A platinum-for-nickel substitution in Y2NiGe3 [P6/mmm] (1 in every 4 substituted) was studied in MACE-MPA-0 (machine-learned potential), where its ΔE_sub equals -0.69 eV.